DFT results

| Crystal | Space group | Case | observed | Theory | Remark | Result |
|---|---|---|---|---|---|---|
| W | P6/mmm | - | - | r2SCAN+SOC | - | DOS within ~0.2 eV of E_F 1.133 states/eV per atom |
| Au3VS3Se | R3m | - | - | HSE06 | - | calculated E_g (direct) 1.622 eV |
| BaCaSe2 | P63/mmc | - | - | N12 | - | lowest optical phonon frequency at Γ (imaginary shown as negative) 51.66 1/cm; orientationally averaged electronic relative permittivity ε_r,∞ 5.618; mean long-wavelength refractive index 2.370; n_e − n_o 0.117 |
| Y2In2AlN5 | R-3m | - | - | LDA (VWN) | - | calculated bandgap 1.31 eV |
| BeMgSe2Te4Zn4 | Cm | - | - | PET-OMAD-S+D3(BJ) (machine-learned potential) | - | volume per atom 24.7 Å³/atom |
| VFe4AlSi2 | R-3m | -2.25% biaxial strain in the (10-10) plane, other dimensions held | - | r2SCAN | - | lowest optical phonon frequency at Γ (imaginary shown as negative) 221.8 1/cm |
| Ta2WB2 (tantalum tungsten boride) | P4/mbm | - | - | PBEsol | - | elastic stiffness constant C33 542.4 GPa; elastic stiffness constant C44 242.0 GPa; Voigt-Reuss-Hill Poisson ratio ν_VRH 0.209; longitudinal wave speed c_L in a polycrystal 6.208 km/s; polycrystalline transverse sound velocity 3.767 km/s; Debye temperature derived from elastic moduli 541.2 K |
| GaLiSSe | I2_12_12_1 | - | - | mBEEF | - | heat of formation -1.10 eV atom⁻¹ |
| Cu2MgSeSiTe3 | Cm | - | - | PBEsol | - | lowest optical phonon frequency at Γ (imaginary shown as negative) 44.65 1/cm |
| Zr-Ir-Cd compound Zr2Ir3Cd2 | R-3m | - | - | PBEsol | - | DOS within ~0.2 eV of E_F 0.501 states/eV per atom; Voigt–Reuss–Hill shear modulus 44.30 GPa; aggregate Young's modulus Y (VRH) 121.2 GPa; elastic stiffness constant C11 253.7 GPa; elastic stiffness constant C12 140.4 GPa; elastic stiffness constant C13 92.97 GPa |
| Ir-Pt-Ni compound IrPt2Ni | Pmmm | - | - | HSE06 | doubtful | K_0 227 GPa |
| GeSSc2 | R-3m | - | - | PET-OMat-S (machine-learned potential) | - | Voigt–Reuss–Hill shear modulus 38.03 GPa; aggregate Young's modulus Y (VRH) 98.14 GPa; elastic stiffness constant C11 111.2 GPa; elastic stiffness constant C12 55.46 GPa; elastic stiffness constant C13 59.56 GPa; elastic stiffness constant C33 134.1 GPa |
| Sn-Cu-In compound Sn2CuIn | P4/mmm | - | - | MACE-MPA-0 (machine-learned potential) | - | heat of formation 0.20 eV atom⁻¹ |
| CsVOBrCl3 | P1 | +1% biaxial strain in the (100) plane | - | HSE06 | - | calculated bandgap 2.22 eV |
| BeCdSSe | Pmm2 | - | - | PBEsol | - | volume per atom 20.4 Å³/atom |
| TiN | P63/mmc | started as wurtzite | TiN (Fm-3m): plasma energy = 7 eV | AM05 | - | DOS within ~0.2 eV of E_F 0.479 states/eV per atom; average Fermi velocity 4.934 10⁵ m/s; free-carrier plasma energy averaged over all directions 5.633 eV; in-plane Drude plasma frequency 5.258 eV; Drude plasma frequency for light polarized along c 6.316 eV; (ρλ)_avg over directions 8.511 10⁻¹⁶ Ω m² |
| BiAlO2S | P4mm | - | - | HSE06 | without LO-TO splitting | highest optical phonon frequency at Γ 577 1/cm |
| LuNbS4 (lutetium niobium sulfide) | C2/c | - | - | PBEsol | - | volume per atom 20.2 Å³/atom |
| Sr2SeTe | R-3m | - | - | r2SCAN | - | volume per atom 34.2 Å³/atom |
| BaCoCu2O4 (barium cobalt copper oxide) | P4/mmm | - | - | PBEsol+SOC | - | net spin moment 0.22 μB per atom |
| NiMgZn5 | P4/mmm | - | - | PBEsol | - | DOS within ~0.2 eV of E_F 0.361 states/eV per atom |
| Zr-Pt-Ni-Zn compound Zr3PtNi2Zn3 | P-62m | - | - | r2SCAN | - | K_0 149 GPa |
| ordered Sn1.5Si1.5Pb | P3m1 | - | - | HSE06 | - | volume per atom 30.3 Å³/atom |
| CaScNi2As2 (calcium scandium nickel arsenide) | P-3m1 | in the CaYNi2As2 lattice | - | r2SCAN | - | ρλ along the c-axis 273.8 10⁻¹⁶ Ω m² |